Simulation summary

formula; symmetry; system; method; remark; result
hexagonal TaN; P-6m2; Zn diffusion by exchange with a vacancy, N-site substitutional–vacancy pair, vacancy also on the N site; PBEsol on r2SCAN geometries; "the same calculation in r2SCAN missed its lab check; may not be converged with the cell's size"; Q at fixed vacancy concentration 2.49 eV
bare β-Si3N4(0001); -; W atom (bonded to 4 N, and to 3 N of the surface) of intact adsorbed W(NtBu)2(NMe2)2, coverage 0.67 per nm²; HSE06 ΔSCF on r2SCAN+rVV10 geometries; "its lab check passed, but had no case like this; the surface is metastable, as it has a lower form; partly dissociated, with a bond stretched by over 18%; its calibration, in a metal, may not carry over; less sure, as electrons probably drifted into a level that the hole pulls down; less sure for a transition metal in a compound"; binding energy E_b of the tungsten 4f7/2 level with respect to the vacuum level of the surface without adsorbates (calibrated to one measured line) 40.34 eV
gaseous ZnMe(CH2tBu); -; name: methyl(neopentyl)zinc; binary-encounter-Bethe (BEB) theory on G0W0 levels//ωB97X-D3(BJ); not checked against measurements; energy of the electron-impact ionisation cross-section maximum 76 eV
SiH3SiH2 adsorbed on Ni/Si-terminated NiSi(111) precovered with 1.3 iPr-amd per nm²; -; 1.54 nm² cell, iPr-amd: N,N'-diisopropylacetamidinate; RPBE//rev-vdW-DF2; "the same calculation in rev-vdW-DF2 missed its lab check on clean surfaces; the clean surface's cell may differ in width"; change in adsorption energy relative to the clean surface (positive = weaker binding) 0.62 eV
N substituting for O near the a-HfO2/a-InGa3Zn2O8 interface; -; 2.3 Å from interface 1 on the amorphous InGa3Zn2O8 side; HISS; "one site in one model; includes a wider rearrangement of the stack; the same calculation in HSE06 missed its lab check"; (+1/0) charge transition level above the VBM of amorphous InGa3Zn2O8 2.67 eV
cubic Al3InP4; P-43m; Rh substituting for Al (RhAl), alloy with ordered site occupancies; r2SCAN with HSE06 band edges; "less sure for a partly filled d or f shell; a charge may not be stable; the host's gap may be too narrow"; "ε(+/2+) − E_v 0.24 eV; E_c − ε(+/2+) 2.16 eV"
a-SiO2 (1 OH per 6 Si, Si36O75H6 supercell); -; reaction Si-OH + H2S → Si-SH + H2O of one molecule with one Si-OH bond, at one 1.61 Å bond picked for a low transition state, with the attacked Si bonded to 4 O, and the leaving O to 1 H and 1 Si at an angle of 125° to the bond, at the transition state; r2SCAN+rVV10; "the glass is a bond-switching model; the highest of 2 saddles"; "atoms-in-molecules (AIM) charge on the Si undergoing attack 3.20 e; leaving O Bader charge -1.43 e; atoms-in-molecules (AIM) net charge of the molecule's sulfur -0.51 e; partial charge (Bader) on the transferred H 0.59 e"
amorphous In-Zn oxide (In:Zn = 1:1); -; "O atom (bonded to 2 In and 2 Zn; 3.61 Å from the defect) at an O vacancy with one H 2.0 Å away (charge -1; as H on metal; the missing O was bonded to 1 In and 3 Zn; the metals nearest to the vacant site are In at 1.6 Å, Zn at 1.9 Å, Zn at 2.1 Å, Zn at 2.6 Å and Zn at 3.3 Å)"; HSE06 on r2SCAN geometries; "such values missed their lab check; a learned potential made the glass; it may ionize in a larger cell; metals trap two of the electrons, and in HSE06 such forms are almost never as stable as charge +1"; ¹⁷O quadrupolar coupling constant C_Q 3.83 MHz
cubic Zn4SeS3; P-43m; Au substituting for Zn (AuZn), alloy with ordered site occupancies; DD-RSH-CAM; -; "nearest-neighbour Au–S distance, charge state +1 2.36 angstrom; gold displacement from the lattice site in the +1 charge state 0.29 angstrom; nearest-neighbour Au–S distance, charge state 0 2.35 angstrom; gold displacement from the lattice site in the 0 charge state 0.43 angstrom; nearest-neighbour Au–S distance, charge state -1 2.42 angstrom; gold displacement from the lattice site in the -1 charge state 0.32 angstrom"
La-substituted Pbca ZrO2 (antipolar orthorhombic), La/(all cations) = 6.25%, compensating O vacancy site fraction = 1.56%; -; epitaxial constraint: polar phase (001), biaxial strain -2%, orientation of lowest energy for this phase, 1 SQS, Zr30La2O63; GGA-PBEsol; not checked against measurements; energy relative to the polar orthorhombic Pca2_1 film -31.1 meV per formula unit
MgO; -; N–Li defect pair (NO–LiMg), charge -1, spin 1/2, about C4v symmetry, nucleus: O with 6 Mg at 2.09 to 2.15 Å, 2.97 Å from the atom with the most spin, mean of 4 alike; PBEsol on HSE06 geometries; -; "Fermi contact hyperfine coupling a_iso of ¹⁷O -3.36 MHz; anisotropic ¹⁷O hyperfine coupling constant b (A∥ = a + 2b) -3.91 MHz; quadrupolar coupling constant χ of oxygen-17 -0.13 MHz; Voronoi spin population of the atom 0.022 electrons"
gas-phase ion-pair formation e⁻ + CoCp(chd) → CoCp⁻ + chd⁺ + e⁻; -; chd: 1,3-cyclohexadiene; ωB97M-V//ωB97X-D3(BJ); "not checked against measurements; the double hybrid and the other functionals disagree; a structure keeps a stray imaginary mode"; thermochemical onset at 0 K 9.48 eV
Mo; Im-3m; ordered alloy formed by replacing 1 out of every 16 Mo atoms with Ta, neutral Mo15Ta supercell, space group Pm-3m, uniaxial tension along [100], transverse stresses relaxed; r²SCAN; -; "transverse strain ε_[010] under an applied tensile strain of 1% -0.2 %; transverse strain ε_[010] under an applied tensile strain of 2.5% -0.6 %; transverse strain ε_[010] under an applied tensile strain of 5% -1.2 %; transverse strain ε_[010] under an applied tensile strain of 7.5% -1.8 %; transverse strain ε_[010] under an applied tensile strain of 10% -2.4 %; transverse strain ε_[010] under an applied tensile strain of 12.5% -3.2 %"
an O dangling bond (backed by one Si) with added H near the interface of amorphous SiO2 on monolayer MoS2; -; 0.7 Å into the amorphous SiO2 from interface 2; r2SCAN+rVV10; "one site in one model; includes a wider rearrangement of the stack; the defect moves or rebonds away from this site; a lower structure may be missing; the same calculation in HSE06 missed its lab check"; "detachment energy of hydrogen as a free atom, with the charge state staying at 0 5.14 eV; H binding energy vs. the free atom, positive when bound, E_F at the 1L-MoS2 VBM 4.39 eV"
amorphous In-Ga mixed oxide with a molar In-to-Ga ratio of 2:1; -; "O atom (bonded to 2 In and 2 Ga; 3.79 Å from the defect) at interstitial H (charge -1; as a hydroxyl; nearest metals Ga at 2.4 Å, In at 2.6 Å, Ga at 2.8 Å, In at 3.0 Å and In at 3.1 Å)"; HSE06 on r2SCAN geometries; "such values missed their lab check; a learned potential made the glass; metals trap two of the electrons, and in HSE06 such forms are almost never as stable as charge +1"; ¹⁷O quadrupolar coupling constant C_Q 3.96 MHz
CHCCHCHCHC/TiN(100) with mixed N/Ti termination; -; -; rev-vdW-DF2; -; "net adsorbate charge (Bader partitioning of the electron density) -0.74 e; adsorption-induced work function change at a coverage of one adsorbate per 1.07 nm² 0.39 eV; maximum harmonic vibrational wavenumber of the adsorbate 3140 cm-1"
polar orthorhombic (Pca21) ZrO2 with Al on 3.12% of the cation sites and V on 3.12% of the cation sites; -; stress-free, one quasi-random Zr30AlVO64 cell, uniform polarization reversal with oxygen crossing the cation planes, through Pbcm; r²SCAN; "the same calculation in r2SCAN+rVV10 missed its lab check; real films switch at far lower fields"; "forward intrinsic coercive field (maximum-slope estimate from the switching path) 13.6 MV/cm; homogeneous-switching coercive field from the path's steepest slope, backward 14.4 MV/cm"
MoP; P-6m2; free-standing 1.13 nm thick (11-20) film, 7 atomic layers, with 5.6 H atoms/nm² adsorbed in an ordered layer on the top face; PBEsol on rescaled r2SCAN geometries; this method missed its lab check on elements' work functions; electron work function W, mean of the top and bottom sides 4.76 eV
amorphous In-Ga-Zn-O (In:Ga:Zn = 1:3:6); -; "Zn atom (with a share of the trapped electrons; neighbours O at 1.98, 2.04 and 2.18 Å; nearest metal Ga at 2.61 Å; 1.67 Å from the defect) at an O vacancy (charge 0; the missing O was bonded to 1 Ga and 3 Zn; nearest metals Ga at 1.6 Å, Zn at 1.7 Å, Zn at 1.8 Å, Zn at 2.7 Å and Zn at 3.0 Å)"; LAK ΔSCF on r2SCAN geometries; "not checked against measurements; a learned potential made the glass"; Zn 2p chemical shift in binding energy, referenced to the average of all Zn sites in the defect-free film 0.29 eV
initially clean Ge(100)-p(2×2) (asymmetric dimers) with 3.1 F/nm² added; -; recoil ejection of F from the surface, F knocked outward at 0° to the surface normal, no atom higher, 1 F-Ge bond to the substrate, 1.28 nm² supercell at 0 K; PBEsol on r2SCAN geometries; the same calculation in r2SCAN missed its lab check on differences between elements' cohesive energies; unrelaxed binding energy of F (cost of removal as a neutral atom, all atoms fixed) 5.10 eV
monoclinic HfO2; P21/c; La–F defect pair (LaHf–FO), lowest formation energy configuration for each q; HSE06; "the supercell may bias an open shell's anisotropy; not checked against measurements"; "min eig(P_ij), elastic dipole tensor, q = +1, E_F − E_VBM = 0 (positive for expansion) 11.2 eV; P_2 (principal elastic dipole components ordered P_1 ≤ P_2 ≤ P_3, positive = expansive), q = +1, E_F = E_VBM 20.9 eV; elastic dipole tensor, max. principal value (q = +1, E_F at VBM, > 0 for expansion) 26.9 eV"
rutile SnO2; -; C substituting for O (CO), q = -1, S = 1/2, n_def = 1 × 10²⁰ cm⁻³, no scattering by free electrons or holes; HSE06 (partly with r2SCAN force constants) + T-matrix and Boltzmann transport; "the same calculation in r2SCAN missed its lab check on dopants that give free carriers; the defect's scattering is probably a little low; leaves out scattering by the defect's spin or reorientation"; "average phonon-defect scattering rate at 1.5 THz due to force-constant changes only 0.24 ns⁻¹; average phonon-defect scattering rate at 2 THz due to force-constant changes only 0.82 ns⁻¹; average phonon-defect scattering rate at 3 THz due to force-constant changes only 8.8 ns⁻¹; average phonon-defect scattering rate at 4 THz due to force-constant changes only 25 ns⁻¹; average phonon-defect scattering rate at 6 THz due to force-constant changes only 27 ns⁻¹; average phonon-defect scattering rate at 8 THz due to force-constant changes only 56 ns⁻¹"
gas-phase dissociative electron attachment e⁻ + CoCp(CO)(CNMe) → CoCp(CO)⁻ + CNMe; -; CNMe: methyl isocyanide; PBE0-D3(BJ)//ωB97X-D3(BJ); "not checked against measurements; the double hybrid and the other functionals disagree"; thermochemical onset at 0 K 0.54 eV
cubic Y2O3; -; vacancy–Si defect pair (VO–SiY), charge +1, C1 symmetry, local vibrational mode: the 2nd highest of 3; r²SCAN; its lab check passed, but had no case like this; change in harmonic wavenumber when the defect's silicon-28 atom is replaced by silicon-30 -4.4 cm-1